{"compound": "Sn4Se5", "space_group": "#87", "system": "+3% shear deformation between [100] and [001]", "method": "hybrid DFT (HSE06)", "DOS near EF (about ±0.2 eV) [states/eV per atom]": 0.390}